Calculated properties

B3LYP-D4/C-PCM predicts that the second intermediate in the aqueous cleavage of the Si-O bond of Si(OH)2F-OSiH3 (a cluster model of SiO2) by water (helped by HF) (3 further explicit waters, etchant at 1 mol/L, associative path; at this point: adduct) has a Si-O distance (bond to the leaving group) of 1.861 Å. ωB97X-D3(BJ) predicts that the saddle point for the gas-phase Si(OCH₃)₄ + SiH₄ → CH₃OSi(OCH₃)(SiH₃)OCH₃ + CH₃OH silylation reaction (on the singlet surface) has a Si-O distance (breaking bond) of 1.83 Å, a Si-O Mayer bond order (breaking bond) of 0.67, a H-Si distance (breaking bond) of 2.08 Å, a H-Si Mayer bond order (breaking bond) of 0.28, a Si-Si distance (forming bond) of 2.80 Å and a Si-Si Mayer bond order (forming bond) of 0.58. B3LYP-D4/C-PCM gives the first transition state in the aqueous cleavage of the Si-O bond of Si(OH)3-OH by HO2⁻ (keeping its O-O bond) (3 further explicit waters, etchant at 1 mol/L, associative path; at this point: Si-O forms) a Si-O distance (bond to the leaving group) of 1.650 Å, a magnitude of the imaginary frequency of 137 cm-1, a Si-O distance (forming bond) of 2.346 Å and an angle between the forming bond and the bond to the leaving group of 85 degrees. B3LYP-D4/C-PCM gives the first intermediate in the aqueous cleavage of the Si-O bond of Si(OH)2-O in the ring Si(OH)2O(SiH2O) (a cluster model of strained SiO2) by H3PO4 (3 further explicit waters, etchant at 1 mol/L, associative path; at this point: adduct) a Si-O distance (bond to the leaving group) of 1.821 Å. B3LYP-D4/C-PCM gives the intermediate in the aqueous cleavage of the Si-O bond of Si(OSiH3)2Cl-OSiH3 (a cluster model of SiO2) by acid hydrolysis with H3O⁺ (3 further explicit waters, etchant at 1 mol/L, associative path; at this point: adduct) a Si-O distance (bond to the leaving group) of 1.658 Å. B3LYP-D4/C-PCM predicts that the intermediate in the aqueous cleavage of the Si-O bond of Si(OH)-O at a corner of the cage Si4O6, whose other corners bear H (a cluster model of SiO2) by OH⁻ (3 further explicit waters, etchant at 1 mol/L, associative path; at this point: adduct) has a Si-O distance (bond to the leaving group) of 1.729 Å. B3LYP-D4/C-PCM predicts that the intermediate in the aqueous cleavage of the Si-O bond of Si(OH)2-O in the ring Si(OH)2O(SiH2O)2 (a cluster model of strained SiO2) by HF2⁻ (3 further explicit waters, etchant at 1 mol/L, associative path; at this point: adduct) has a Si-O distance (bond to the leaving group) of 1.787 Å, a Si-F distance (new bond) of 1.719 Å and an angle between the new bond and the bond to the leaving group of 176 degrees. B3LYP-D4/C-PCM gives the intermediate in the aqueous cleavage of the Si-O bond of Si(OSiH3)2(CH3)-OSiH3 (a cluster model of a low-k organosilicate) by acid hydrolysis with H3O⁺ (3 further explicit waters, etchant at 1 mol/L, associative path; at this point: adduct) a Si-O distance (bond to the leaving group) of 2.104 Å. B3LYP-D4/C-PCM gives the intermediate in the aqueous cleavage of the Si-O bond of Si(OH)3-OSiH3 (a cluster model of SiO2) by OH⁻ with N(CH3)4⁺ (3 further explicit waters, etchant at 1 mol/L, its parts already together, associative path; at this point: adduct) a Si-O distance (bond to the leaving group) of 1.770 Å. B3LYP-D4/C-PCM predicts that the first intermediate in the aqueous cleavage of the Si-O bond of Si(OSi(OH)3)2(OH)-OSi(OH)3 (a cluster model of SiO2) by OH⁻ (3 further explicit waters, etchant at 1 mol/L, associative path; at this point: adduct) has a Si-O distance (bond to the leaving group) of 1.655 Å. B3LYP-D4/C-PCM gives the third intermediate in the aqueous cleavage of the Si-O bond of Si(OSiH3)F2-OSiH3 (a cluster model of SiO2) by HF (6 further explicit waters, etchant at 1 mol/L, associative path; at this point: adduct) a Si-O distance (bond to the leaving group) of 1.903 Å. B3LYP-D4/C-PCM gives the third transition state in the aqueous cleavage of the Si-O bond of Si(OSiH3)2(OH)-OSiH3 (a cluster model of SiO2) by H2O2 (keeping its O-O bond) (3 further explicit waters, etchant at 1 mol/L, associative path; at this point: Si-O breaks) a Si-O distance (bond to the leaving group) of 2.272 Å and a magnitude of the imaginary frequency of 118 cm-1. B3LYP-D4/C-PCM gives the second transition state in the aqueous cleavage of the Si-O bond of Si(OH)3-OH by water (3 further explicit waters, in pure water, associative path; at this point: 2 H transfers) a Si-O distance (bond to the leaving group) of 1.709 Å and a magnitude of the imaginary frequency of 673 cm-1. B3LYP-D4/C-PCM predicts that the third intermediate in the aqueous cleavage of the Si-O bond of Si(OPO(OH)2)(OSiH3)2-OSiH3 (a cluster model of SiO2) by water (3 further explicit waters, in pure water, associative path; at this point: adduct) has a Si-O distance (bond to the leaving group) of 1.900 Å. ωB97X-D3(BJ) gives the transition state of the gas-phase reaction Al(CH3CH(CH3)O)(CH3)2 + SiH(NH2)3 → AlH(CH3)2 + Si(NH2)3(OCH(CH3)2) (singlet path; second reactant: a molecular model of a hydride on nitride; surface modeled: silicon nitride) a Si-O distance (forming bond) of 1.81 Å and a Si-O Mayer bond order (forming bond) of 0.67. B3LYP-D4/C-PCM predicts that aqueous-phase SiH₂(SiH₃)-OH (prior to attack on the bond marked by the dash) has a Si-O distance (bond to the leaving group) of 1.669 Å.